Within HSEsol, Sr2TiGeO6 in Fm-3m is found to have a theoretical smallest direct gap of 4.51 eV, a theoretical band gap in the presence of spin-orbit coupling of 4.50 eV, a density of 5.87 g/cc and a decomposition energy (negative if stable) of -2 meV per atom. monoclinic PtSi15O32 in C2/m, #12 was studied in r2SCAN0, where its volume equals 7.9 Å³/atom. The (001) surface of YSnI5 in C2/m was studied in DFT (r2SCAN), where its ionisation energy equals 6.18 eV. KInGe4Se6S4 in C2221 was studied in hybrid DFT (HSE06), where its theoretical bandgap equals 2.82 eV. orthorhombic Pt3Sb2 in Ibam, #72 was studied in DFT (r2SCAN), where its bulk modulus B equals 149 GPa. tetragonal RbAuO in I4/mmm, #139 was studied in G0W0 with spin-orbit coupling, where its theoretical bandgap equals 3.30 eV. Within hybrid DFT (HSE06), monoclinic GaCr2RhO6 in C2/c, #15 is found to have a theoretical smallest direct gap of 3.31 eV and a decomposition energy (negative if stable) of 33 meV per atom. orthorhombic LiOH·H2O in C2221, #20 was studied in r2SCAN+rVV10, where its shear modulus G equals 19 GPa and its modulus of elasticity equals 48 GPa. The (100) surface of monoclinic Al17P18H3 in Cm, #8 was studied in DFT (r2SCAN), where its surface energy γ equals 0.94 J/m^2. Within HSEsol, Ca6N2Te3 in R-3c is found to have a magnetization M of 0.00 μ_B/atom. Within DFT (r2SCAN), orthorhombic Y5Ni2Au3Pb5 in Imm2, #44 is found to have a bulk modulus B of 80 GPa. orthorhombic Sb2SeS2 in Pnma, #62 was studied in r2SCAN+rVV10, where its volume equals 25.7 Å³/atom. rhombohedral ScMoO3 in R-3, #148 was studied in r2SCAN+U, where its largest atomic magnetic moment equals 1.73 μB, its saturation magnetization equals 0.00 T and its energetic preference for ferromagnetism over the lowest-lying alternative ordering equals -169 meV per magnetic atom. Within hybrid DFT (HSE06), orthorhombic Mg7Co2O9 in Cmmm, #65 is found to have a theoretical smallest direct gap of 4.43 eV, a density of 4.27 g/cc and a decomposition energy (negative if stable) of 2 meV per atom. trigonal In2Te in P-3m1, #164 was studied in r2SCAN+rVV10, where its density equals 6.56 g/cc, its decomposition energy (negative if stable) equals 24 meV per atom, its cohesive energy equals 2.87 eV/atom and its DOS at the Fermi level equals 0.32 per eV per atom. As measured, In2Te (phase not stated) has a density of 6.47 g/cm³. Within r2SCAN+rVV10, CaSnF6 in P-31c is found to have a volume of 15.0 Å³/atom. rhombohedral ordered GaSe0.5S0.5 in R3m, #160 was studied in HSE06+D3, where its magnetization M equals 0.00 μ_B/atom. LaPI in C2/m was studied in hybrid DFT (HSE06), where its theoretical bandgap equals 0.64 eV. monoclinic Nb2O3(CO3)2 in C2/m, #12 was studied in DFT (r2SCAN), where its decomposition energy (negative if stable) equals 23 meV per atom. Within DFT (r2SCAN), Ba2ScInSnO3 in P4/nmm is found to have an E_f of -2.40 eV/atom. Within DFT (r2SCAN), orthorhombic LiSr2TaN3F in Pbca, #61 is found to have an E_f of -1.84 eV/atom. Within DFT (r2SCAN), orthorhombic Tc3Co in Pmmn, #59 is found to have a magnetization M of 0.00 μ_B/atom. Within r2SCAN+rVV10, tetragonal ordered Mg0.5Zn0.5S in I-42d, #122 is found to have an E_f of -1.29 eV/atom. Within DFT (r2SCAN), hexagonal TaMo3N6 in P63/mcm, #193 is found to have a volume of 10.1 Å³/atom.